First-principles data

Formula  Space group  System  Method  Remark  Result
MoC  P-6m2  Ti migration by the vacancy mechanism, on Mo's site, paired with a vacancy of Mo  optB86b-vdW on r²SCAN geometries  the same calculation in r2SCAN missed its lab check  E_a for diffusion at constant c_v 2.78 eV
reaction Ni(CH2CHCH2)(Cp)* → Ni(CH2CHCH)(Cp)* + H* on Ni-terminated δ-Ni2Si(100) (axes b < a < c) precovered with 13.4 Si per nm²  -  slab area 1.05 × 10⁻¹⁴ cm² per cell  RPBE//rev-vdW-DF2  the surface itself rearranges; it binds differently on the clean surface  transition-state destabilisation relative to the clean surface, both energies referenced to the gas (positive = less stable) 1.38 eV